DFT results

compound & space group & theory & result \\
\hline
Sn5Te7 & P-3m1, no. 164 & r2SCAN+rVV10 & NN Sn–Te separation 2.96 Å \\
PdAg2S & Cmcm, no. 63 & DFT (r2SCAN) & NN Pd–S separation 2.31 Å; NN Ag–S separation 2.60 Å \\
double perovskite Sr2MgOsO6 & - & DFT (r2SCAN) & NN Os–O separation 1.91 Å; NN Mg–O separation 2.04 Å; NN Sr–O separation 2.63 Å \\
CoMnTe & Cmcm, no. 63 & r2SCAN+rVV10 & NN Co–Mn separation 2.50 Å; NN Co–Te separation 2.63 Å \\
Ga2VO4 & Imma, no. 74 & DFT (r2SCAN) & NN Ga–O separation 1.86 Å; NN V–O separation 2.09 Å \\
RaRe2O8 & P-3m1, no. 164 & r2SCAN+rVV10 & NN Re–O separation 1.72 Å; NN Ra–O separation 2.74 Å \\
MoN & Pm-3m & DFT (r2SCAN) & NN Mo–N separation 2.05 Å \\
In4Sn3O12 & P1, no. 1 & DFT (r2SCAN) & NN Sn–O separation 2.02 Å; NN In–O separation 2.10 Å \\
AlO(OH) & Cmc2_1, no. 36 & r2SCAN+rVV10 & NN O–H separation 0.99 Å; NN Al–O separation 1.88 Å \\
ZrRu3C & Pm-3m, no. 221 & DFT (r2SCAN) & NN Ru–C separation 2.04 Å; NN Zr–Ru separation 2.88 Å \\
B2 MnZn & Pm-3m, no. 221 & DFT (r2SCAN) & NN Mn–Zn separation 2.64 Å \\
Ag3PuBr8 & R-3m, no. 166 & r2SCAN+rVV10 & NN Ag–Br separation 2.69 Å; NN Pu–Br separation 2.78 Å \\
Sr3Ge2N2 & P2_1/m, no. 11 & DFT (r2SCAN) & NN Ge–N separation 1.87 Å; minimum Ge–Ge interatomic distance 2.45 Å; NN Sr–N separation 2.51 Å \\
ordered SrTe0.75S0.25 & P2/c, no. 13 & r2SCAN+rVV10 & NN Sr–S separation 3.11 Å; NN Sr–Te separation 3.22 Å \\
Hf2Ni5P3 & Cmc2_1, no. 36 & DFT (r2SCAN) & NN Ni–P separation 2.20 Å; NN Hf–P separation 2.51 Å; NN Hf–Ni separation 2.68 Å \\
rock-salt LaTe & Fm-3m, no. 225 & r2SCAN+rVV10 & NN La–Te separation 3.23 Å \\
Zr3AlC2 MAX phase & - & DFT (r2SCAN) & NN Zr–C separation 2.26 Å; NN Zr–Al separation 3.07 Å \\
SrC2-II & - & DFT (r2SCAN) & minimum C–C interatomic distance 1.25 Å; NN Sr–C separation 2.76 Å \\
Y2(CN2)3 & C2/m, no. 12 & DFT (r2SCAN) & NN C–N separation 1.21 Å; NN Y–N separation 2.34 Å \\
Sc2SbSe & Pmmn, no. 59 & DFT (r2SCAN) & NN Sc–Se separation 2.79 Å; NN Sc–Sb separation 2.90 Å \\
BeCdSi2As4 & I-4, no. 82 & DFT (r2SCAN) & NN Be–As separation 2.31 Å; NN Si–As separation 2.36 Å; NN Cd–As separation 2.58 Å \\
AmBr2F & Cm, no. 8 & r2SCAN+rVV10 & NN Am–F separation 2.35 Å; NN Br–F separation 3.05 Å \\
stannite-type Ag2ZnSnS4 & - & DFT (r2SCAN) & NN Zn–S separation 2.35 Å; NN Sn–S separation 2.43 Å; NN Ag–S separation 2.55 Å \\
NiPtF2 & R-3m, no. 166 & r2SCAN+rVV10 & NN Ni–F separation 1.96 Å; minimum Pt–Pt interatomic distance 2.75 Å \\